Computed values

gaseous BiMe / PBE0-D3(BJ) / R(Bi-C), central atom-ligand 2.258 Å / IAO charge on the central Bi 0.21 e / central-atom Bi charge from Bader charge analysis 0.29 e
gaseous BiMe⁻, doublet, anion of: methylbismuth / ωB97X-D3(BJ) / r(Bi-C) 2.302 Å